CaScPt2Al(100) surface (#119), 6.2 Å thick film by rev-vdW-DF2 -> vacuum work function 3.64 eV
RbSb2Se4 (P-1), As substituting for Se (site 3 of 4), 1 in 24 by r2SCAN -> length of lattice vector a 6.746 Å, unit cell dimension b 7.032 Å, cell length c 9.682 Å, average distance from the dopant site to its 2 nearest neighbors 2.596 Å, atomic volume change ΔΩ/Ω0 -0.755 %
Ba4Ni (Fdd2), neutral Ba vacancy (13-fold site), 30-atom cell by vdW-DF2 -> DOS near EF (about ±0.4 eV) 1.047 states/eV per atom
TiPdSi(10-10) surface (#189), 9.2 Å thick film by HSE06 -> vacuum work function 4.37 eV